DFT results

Q: What does RPBE on r²SCAN geometries give for Ir diffusion by exchange with a vacancy in Ru2Al3 in I4/mmm (on Ru's site, paired with a vacancy of Ru) (remark: the same calculation in r2SCAN missed its lab check)?
A: The extrinsic diffusion activation energy (fixed vacancy concentration) is 3.16 eV.

Q: What does LAK on r²SCAN geometries give for an In atom (bonded to 5 O; 2.68 Å from the defect) at interstitial H (charge -1; as H on metal; nearest metals Zn at 1.6 Å, In at 2.0 Å, In at 2.7 Å, Zn at 2.7 Å and Zn at 2.8 Å) in amorphous ternary oxide containing indium and zinc in a mole ratio of 1 to 1 (remark: such values missed their lab check, which had only other elements; a learned potential made the glass; usually not the lowest form at this charge; includes a lasting rearrangement of the glass; the sign means little, as η is near 1)?
A: The indium-115 quadrupolar coupling C_Q is -159 MHz.

Task: estimate the rev-vdW-DF2 result for the reaction Al(CH3CH(CH2)CH3)3* + CuCl* → Al(CH3CH(CH2)CH3)3Cl* + Cu* on Al/Cu-terminated η2-CuAl(001) (axes b < c < a) (remark: this method puts whole depositions too far uphill; a pose with a barely broken bond is lower).
Answer: ΔE of reaction with adsorbates at infinite separation 0.31 eV

Task: estimate the HISS result for a Ga DB (N_3 back-bonds) with added Cl, Si3N4 on polar Al0.25Ga0.75N, near-interface (0.6 Å into the Al0.25Ga0.75N from interface 1, the metal face, (0001), of Al0.25Ga0.75N against Si3N4) (remark: one site in one model; shallow levels aren't counted; a lower structure may be missing; the passivant also bonds to other atoms; the carrier is trapped on other atoms nearby).
Answer: q(E_F = E_VBM), Al0.25Ga0.75N 1 e and stable charge state at the CBM of Al0.25Ga0.75N 0.00 e

Q: What does r²SCAN+rVV10 give for the reaction Ge2H5* + H* → GeH2* + GeH4(g) (elimination from an adsorbed fragment; the group's GeH3 leaves with the other site's H, and its Ge atom bonds to that site) at two bonded surface atoms (Si-Ge2H5 and Si-H) on otherwise H-covered Si(110) (1.25 nm² cell) (remark: the saddle covers only part of the step)?
A: The zero-point correction to the activation barrier is -0.09 eV.

Q: What does r²SCAN+rVV10 give for one H2 molecule on free-standing monolayer H-phase MoS2 with a hole of one hexagonal ring (three Mo and three S columns) (remark: r2SCAN+rVV10 missed its lab check on the few such cases measured; the empty sheet may be in a higher spin state; one such state, which may not be the lowest)?
A: The energy with respect to the free gas in the chemisorbed configuration is -0.69 eV.

Q: What does rev-vdW-DF2 give for an ordered monolayer of the thiol C11H25NS (R-SH → RS* + H*, R = 11-aminoundecyl, H* on a surface anion) on clean monoclinic HfO2(001) (3.79 molecules per nm², 1 per cell)?
A: The number of gauche torsions along the tails, N_g is 0 per cell, the average number of bonds to the surface is 2 per molecule and the mean molecule–substrate sulfur–hafnium bond distance is 2.79 Å.

Task: estimate the ωB97M-V/C-PCM//B3LYP-D4 result for aqueous-phase scission of the zirconium–oxygen bond in Zr(OH)F2-OZr(OH)3 (a molecular model for ZrO2) by H2O2 (whose oxygen–oxygen bond stays intact) (3 further explicit waters, etchant at 1 mol/L, an alternative to the lowest path found, a path on which the metal first binds the new group) (remark: this method missed its lab check; the metal has fewer neighbors than in many solids, so may react far more easily than its film; the metal may hold too few waters; ωB97M-V's barriers on metals are below measured ones; forms with a further bridge, which can be much lower, were left out).
Answer: free energy of activation ΔG_act (25 °C, max. rise from reactants or any prior minimum) 94.6 kJ mol⁻¹

Task: estimate the RPBE ΔSCF on r²SCAN+rVV10 geometries result for a C atom (bonded to 3 C and Hf; one of 2 alike) of intact adsorbed Hf(MeCp)2Me(OMe) on Ru(0001), with a quarter layer of O in hcp hollows (2×2) (coverage 0.57 per nm²) (remark: its lab check passed, but had no case like this; at best metastable, as a reacted form is lower).
Answer: C 1s BE (vs. E_F, one-point calibration to experiment) 284.65 eV

Task: estimate the PBEsol on rescaled r²SCAN geometries result for (111) cleavage with Sc replacing Ir atoms at the fracture plane in iridium in Fm-3m (3.91 Sc per nm² or 1 per 4 primitive cells of the plane, neutral cell, cut between atomic planes 2.22 Å apart) (remark: not checked against measurements).
Answer: energy per unit cross-sectional area to cleave into two relaxed surfaces 5.11 J m-2

Task: estimate the r²SCAN on HSE06 geometries result for Ag substituting for Al (AgAl) in wurtzite aluminium nitride in P63mc (charge -1, spin 1/2, about C3v symmetry, nucleus: Al with 4 N at 1.84 to 1.91 Å, 4.97 Å from the atom with the most spin, mean of 3 alike) (remark: the isotropic part lacks core polarization).
Answer: isotropic hyperfine parameter a for ²⁷Al 1.84 MHz and b(²⁷Al) = (A_∥ − A_iso)/2 0.89 MHz

Task: estimate the TASK on r²SCAN geometries result for rutile GeO2:Cl (P42/mnm) with Cl_O on 1.04% of O sites, 7.5×10²⁰ cm⁻³ (periodic array of neutral dopants, at the undoped r2SCAN lattice, no spin-orbit coupling) (remark: the same calculation in HSE06 missed its lab check).
Answer: free-carrier optical mass for light polarised along c (rigid-band host, equal electron concentration) 0.375 mₑ and Drude effective mass transverse to the c axis of the dopant-free host with the same number of electrons in rigid bands 0.460 mₑ

Q: What does RPBE on rescaled r²SCAN geometries give for one F atom captured by the Zr monovacancy in zirconium boride in P6/mmm (F next to 1 B, including the vacancy's formation, F taken from F2 gas, removed Zr referred to the pure element) (remark: not checked against measurements)?
A: The solution energy E_sol excluding zero-point energy is 5.08 eV and the energy of solution corrected for zero-point vibrations using r2SCAN frequencies is 5.11 eV.

Q: What does r²SCAN-D4/SMD//B3LYP-D4 with no outer waters give for the ligand-exchange equilibrium [Ga(H2O)6]³⁺ + C5H10NO2S⁻ ⇄ [Ga(C5H10NO2S)(H2O)4]²⁺ + 2 H2O in aqueous medium (ligand, in any protonation state: L-methioninate) (remark: the same calculation in ωB97M-V/SMD missed its lab check; the method's mean absolute error on like measurements is 10.1 log units)?
A: The base-10 logarithm of the binding constant K at 25 °C is 22.5.

Q: What does r2SCAN meta-GGA give for an O atom (bonded to 2 Ga and 1 Zn; 3.34 Å from the defect) at interstitial H (charge -1; as a hydroxyl; nearest metals Ga at 2.3 Å, Ga at 2.4 Å, Ga at 2.6 Å, Zn at 2.7 Å and Ga at 3.1 Å) in amorphous Ga-Zn oxide (Ga:Zn = 5:1) (remark: such values missed their lab check; a learned potential made the glass; metals trap two of the electrons)?
A: The NQCC C_Q for ¹⁷O is 5.98 MHz and the electric field gradient asymmetry parameter is 0.42.

Task: estimate the r²SCAN with half a core hole result for an O atom (of a hydroxyl; neighbours Ga at 1.99 Å (which has 5 O), In at 2.25 Å (6 O), In at 2.28 Å (6 O); H at 1.008 Å; 1.01 Å from the defect) at interstitial H (charge +1; as a hydroxyl; nearest metals In at 2.6 Å, In at 2.6 Å, Ga at 2.6 Å, Ga at 2.7 Å and In at 3.0 Å) in amorphous In-Ga-Zn-O (In:Ga:Zn = 3:2:1) (1 eV broadening, energy scale calibrated to ZnO's measured peak) (remark: not checked against measurements; a learned potential made the glass).
Answer: maximum cross-section σ_max of the 1st of 2 O K-edge absorption peaks 0.80 Mb and σ_abs at O K-edge peak 2 of 2 1.61 Mb